Calculated properties

Ru(0001), with a quarter layer of O in hcp hollows (2×2), N atom (in H3N2; bonded to 2 H and N, and to Ru of the surface) of the adsorbed product of the step N2H4 → NHNH2* + H* (N2H4 dissociates at a bond to H), coverage 0.99 per nm² by r2SCAN ΔSCF on r2SCAN+rVV10 geometries (remark: the product may have lower forms) -> N 1s core-level binding energy (CLBE, Fermi-level reference, aligned to one measured peak) 400.58 eV
gaseous CoCl2(NHMe2), name: dichloro(dimethylamine)cobalt by ωB97X-D3(BJ) -> centre-to-ligand Co–Cl distance 2.167 Å, interatomic distance d(Co-N) 2.071 Å, Cl–Co–Cl angle 153 deg, smallest angle between Co–Cl and Co–N bonds at the same Co atom 103 deg, widest Cl–Co–N angle 104 deg
a-InGaO (In:Ga = 1:1), Ga atom (bonded to 4 O at 1.82 to 1.89 Å) (the higher in coupling of 2 such), defect-free, quenched sample 1 by DFT (r2SCAN) (remark: such values missed their lab check; a learned potential made the glass) -> quadrupole interaction constant C_Q of the ⁷¹Ga nucleus 13.5 MHz, quadrupole asymmetry parameter η 0.55
substitutional B at a top-layer Si site of the Si-terminated C54-TiSi2(111) surface, axes a < b < c by rev-vdW-DF2 (remark: the clean surface is partly reconstructed) -> height of B relative to the top atomic plane of the clean surface -0.56 Å, shift of B from its lattice site 0.62 Å, nearest B–Si separation 1.95 Å, nearest B–Ti separation 2.36 Å, partial charge on B from Bader analysis -1.53 e, max. host atom displacement 0.15 Å
Al3Sc (Pm-3m), free-standing 0.61 nm thick (100) film, 3 atomic layers, both faces Al-terminated, with 6 O atoms/nm² adsorbed in an ordered layer on the top face by DFT (r2SCAN) -> optimized spacing between layers 1 and 2, counted from the top surface 2.125 Å, optimized spacing between layers 2 and 3, counted from the top surface 2.060 Å
cubic Rh (Fm-3m), freestanding (111) thin film (t = 2.2 nm), 10 atomic layers, 300 K, current along [1-21] by DFT (r2SCAN) (remark: not checked against measurements; magnetic here, unlike the bulk, perhaps spuriously; functionals differ widely on its moments) -> Sharvin conductance per unit width 51.0 G₀/nm, specific ballistic conductance Gb/A 1.80 ×10¹⁵ S/m², per-area ballistic conductance ratio (G/A)/(G/A)_bulk 0.781, σ/σ_bulk in the constant relaxation time approximation with τ = τ_bulk 0.630, max(Gup, G_down)/G_total in the ballistic limit 50 %
α-Al2O3 (0001) (hydroxylated, bridging OH: 15.3 nm⁻²), Ti atom (in C9H21O3Ti; bonded to 3 O, and to 3 O of the surface) of the adsorbed product of the step O-H* + Ti(OiPr)4 → O-Ti(OiPr)3* + iPrOH, coverage 0.73 per nm² by PBEsol ΔSCF on r2SCAN+rVV10 geometries (remark: its lab check passed, but had no case like this; its calibration, in a metal, may not carry over; the product may have lower forms; less sure for a transition metal in a compound) -> BE(Ti 2p3/2) relative to E_vac of the surface prior to adsorption (single-line experimental calibration) 460.94 eV
gas-phase silylation TiCpCl3 + SiH4 → Ti(SiH3)CpCl2 + HCl by PW6B95-D3(BJ)//ωB97X-D3(BJ) (remark: not checked against measurements) -> ΔH of reaction at 298 K 133.6 kJ/mol
amorphous hydrogenated silicon carbide (a-SiC:H) containing 42 at.% hydrogen (Si40C44H60 model), reaction Si-H + H2 → Si-H + H2 of one molecule with one Si-H bond, at one 1.5 Å bond picked for a low product, with the attacked Si bonded to 1 H and 3 C, and the leaving H to 1 Si by PBE0-D3(BJ) on r2SCAN+rVV10 geometries (remark: the same calculation in r2SCAN+rVV10 missed its lab check on reaction energies; the glass is a bond-switching model; an exchange, so it measures only a rearrangement of the glass) -> reaction energy E_rxn (w.r.t. the isolated molecule and bare glass, by-product outgassed, negative if downhill) 0.00 eV
electron-induced loss of a singly charged fluorine cation from gas-phase CH2FCH2F leaving neutral CH2FCH2 and 2 free electrons, parent molecule: 1,2-difluoroethane by B2GP-PLYP-D3(BJ)//ωB97X-D3(BJ) (remark: this method's mean absolute error is over its lab check's limit) -> thermochemical threshold at 0 K 22.05 eV
bare W(110) surface, ordered monolayer of the alkyne C14H26 (R-C≡CH → RCC* + ½ H2, R = dodecyl), 4.04 molecules per nm², 2 per cell by optB88-vdW on rev-vdW-DF2 geometries (remark: not checked against measurements; noisy by about 0.05 eV) -> work function of the bare surface 5.07 eV
H_O (one H on an O site) in amorphous In-Ga-Zn oxide with In:Ga:Zn = 1:3:2, mean over sites by HSE06 + transition-state theory with r2SCAN prefactors (remark: a learned potential made the glass; not checked against measurements) -> log₁₀ Γ (Γ in s⁻¹), minimum-barrier H hop between metal sites, charge +1, T = 100 °C -9.5, log₁₀ Γ (Γ in s⁻¹), minimum-barrier H hop between metal sites, charge +1, T = 250 °C -2.9, log₁₀ Γ (Γ in s⁻¹), minimum-barrier H hop between metal sites, charge +1, T = 400 °C 0.7
SiI2OH adsorbed on CsCl-type RuSi(110) with Ru/Si termination by r2SCAN+rVV10//rev-vdW-DF2 (remark: the same calculation in rev-vdW-DF2 missed its lab check) -> formation energy w.r.t. H2O(g) + SiH4(g) + HI(g) + H2(g) -4.58 eV
Ga/Ta co-substituted Pca2₁ ZrO2 (Ga on 3.12% of cation sites, Ta on 3.12% of cation sites), stress-free, one quasi-random Zr30GaTaO64 cell, uniform polarization reversal with the polar and spacer layers swapping roles by r2SCAN+rVV10 (remark: not checked against measurements) -> ΔE between final and initial polarization states, E_final − E_initial, with dopants kept on their original sites -1.3 meV per formula unit, Ps = ΔP/2 along the c axis 51.1 μC cm⁻²
orthorhombic ordered Hf0.5Zr0.5O2 (Cmmm), scandium at the hafnium position, in the growth that favours it most, with chemical potentials relative to the elements of -8.01 eV for Sc and -9.21 eV for Hf by r2SCAN with HSE06 band edges (remark: the host itself is unstable; the chemical potentials are unsure; not checked against measurements) -> defect formation energy ΔHD,q (q = +1, EF = EV) 1.72 eV, defect formation energy ΔHD,q (q = -1, EF = EV) 2.29 eV, formation energy (EF = Eg/2) -0.36 eV
α-cristobalite SiO2(101) surface with 4.9 single silanol groups per nm², F atom (in C2F4; bonded to C; one of 4 alike) of reacted C2F4 (turned into C2HF4O (with OH from the slab, on Si)), coverage 0.61 per nm² by r2SCAN+rVV10 (remark: other products may be lower) -> d(F–C) 1.37 Å, perpendicular height above the outermost heavy atom of the adsorbate-free substrate 0.6 Å